DFT results

formula	theory	remark	result
Ca4Sb2O(001)/AlAs(110) interface	r2SCAN+rVV10 with HSE06 band edges	-	VBO (Ca4Sb2O − AlAs) 0.779 eV; CBO (Ca4Sb2O − AlAs) 0.163 eV
Tb2O2Te(102)/hexagonal CdS(10-10) interface	r2SCAN+rVV10 with HSE06 band edges	4f levels left out	VBO (Tb2O2Te − CdS) 1.45 eV; CBO (Tb2O2Te − CdS) 1.02 eV
Sr3P2O8(01-15)/CaCl2(100) interface	r2SCAN+rVV10	-	separation work 0.726 J m⁻²; minimum interfacial distance 2.23 Å; interfacial dipole -1.28 eV
TbZn(100)/ZrSiS(001) interface, lattice match 2	r2SCAN+rVV10	-	separation work 1.96 J m⁻²; minimum interfacial distance 2.63 Å; work function of TbZn minus that of ZrSiS -1.72 eV